{"compound": "reaction Al(Me-amd)* → Al* + Me-amd* on Ru(10-15)", "system": "Me-amd: N,N'-dimethylacetamidinate", "method": "rev-vdW-DF2", "remark": "this method missed its lab check", "activation barrier from the adsorbed reactant [eV]": 0.32}
{"compound": "ring opening of adsorbed cyclo[CCHCHCHCHCH] to adsorbed CHCHCHCHCHC on the mixed N/Ti-terminated TiN(100) surface", "method": "harmonic transition-state theory on rev-vdW-DF2", "remark": "this method missed its lab check on barriers", "log10 of the forward rate constant in s⁻¹ (200 °C)": -10.3, "log10 of the forward rate constant in s⁻¹ (300 °C)": -6.4, "log10 of the forward rate constant in s⁻¹ (400 °C)": -3.7, "log10 of the backward rate constant in s⁻¹ (300 °C)": 10.5}
{"compound": "B2 PdAl", "system": "relaxed using the r2SCAN functional", "method": "r2SCAN + Boltzmann transport with a constant relaxation time", "remark": "this method missed its lab check on Hall coefficients for a constant mean free path", "ordinary weak-field Hall coefficient at 295 K (negative if electron-like) [×10⁻¹⁰ m³/C]": 0.460}
{"compound": "zinc-blende GeSi", "system": "Ga-on-Si substitution, ordered model, q = -1", "method": "r²SCAN", "on-site force constant of Ga (in any direction) [eV/Å²]": 10.9}
{"compound": "wurtzite AlN co-doped with Ca (8.33% of cation sites) and Zr (8.33% of cation sites)", "system": "(0001) film, 0% epitaxial strain, one Al40Ca4Zr4N48 SQS supercell, single-domain state", "method": "r²SCAN", "remark": "the same calculation in r2SCAN+rVV10 missed its lab check", "piezoelectric constant d33,f of a clamped film (along its normal) [pm/V]": 5.82}
{"compound": "amorphous In-Ga-Zn oxide (In:Ga:Zn = 3:1:1)", "system": "Zn atom (bonded to 5 O; 3.04 Å from the defect) at an O vacancy (charge +2; the missing O was bonded to 2 In and 2 Zn; nearest metals In at 2.2 Å, In at 2.3 Å, Zn at 2.4 Å, Zn at 2.8 Å and Zn at 3.0 Å)", "method": "r²SCAN", "remark": "not checked against measurements; a learned potential made the glass; without the cell's charged background, about 0.2 eV higher per unit of positive charge; with the core hole its sign may differ", "initial-state Zn 1s binding-energy shift (relative to its element's mean in the defect-free film) [eV]": 0.46, "initial-state Zn 1s binding-energy shift (relative to the same atom without the defect) [eV]": 0.32}
{"compound": "C", "space_group": "Fd-3m", "system": "Bi on C's site", "method": "r2SCAN with HSE06 band edges", "remark": "not converged with the cell's size; this method missed its lab check on levels", "zero phonon line (hole capture at charge 0) [eV]": 4.38, "relaxation energy (hole capture at charge 0) [eV]": 0.21, "mean phonon energy (hole capture at charge 0) [meV]": 135, "lower bound on the Huang Rhys factor (hole capture at charge 0)": 1.5, "classical barrier to nonradiative capture (hole capture at charge 0) [eV]": 21.28, "emission width at 300 K (hole capture at charge 0) [eV]": 0.39}
{"compound": "the gas-phase dissociative electron attachment e⁻ + SnH(NMe2) → SnH⁻ + NMe2", "method": "PBE0-D3(BJ)//ωB97X-D3(BJ)", "remark": "not checked against measurements", "thermochemical threshold energy at 0 K [eV]": 1.39}